Computed values

The 96 O atoms in reduced-density amorphous InGaZnO4 (ρ = 5.53 g cm⁻³) (defect-free, quenched sample 6) was studied in HSE06 on r2SCAN geometries (remark: such values missed their lab check; a learned potential made the glass), where its average magnitude of the ¹⁷O quadrupole coupling constant C_Q over all O atoms equals 4.18 MHz, its mean absolute value of C_Q (e²qQ/h) for ¹⁷O at the 56 sites bound to 3 metal centres equals 5.16 MHz and its mean absolute value of C_Q (e²qQ/h) for ¹⁷O at the 39 sites bound to 4 metal centres equals 2.75 MHz.